formula	functional	ionisation potential [eV]	electron affinity [eV]
(111) diamond surface with 2/3 ML F and 1/3 ML H coverage at a strain of −1%	r2SCAN	6.61	2.22
C-polar (111) surface of zinc-blende SiC at −2.3% applied strain with CN at two-thirds of the sites and phosphorus at the rest	r2SCAN	10.3	8.77
Si(111) surface with 2/3 ML of F and 1/3 ML of H	HSE06	6.39	5.26